Formula; Case; Functional; Remark; Si 2p core-level shift relative to the mean binding energy inside defect-free Si [eV]; ΔE_init(Si 2p) relative to the mean binding energy inside the defect-free Si [eV]; Final-state component of the Si 2p CLS (vs. defect-free Si interior average) [eV]
SiO2 on Si(001) (model 3); "Si atom (bonded to 1 F at 1.61 Å and 3 Si at 2.36 to 2.42 Å; bonded to the added F; 0.8 Å into the Si from the interface) at a Si dangling bond (backed by three Si) with added F (charge 0; 0.1 Å into the Si from the interface) in a stack"; PBEsol ΔSCF on HSE06 geometries; "atoms' shifts narrowly missed their lab check; one small model of the interface; the frozen core made Si's shifts 12% too large in test molecules"; 1.09; 0.78; 0.31